Computed values

With r²SCAN, we obtain for TiHfTaGe₆ (P2) a minimum first-shell distance around Ta of 2.693 Å and a longest center-to-vertex distance in the Ta coordination polyhedron of 2.893 Å.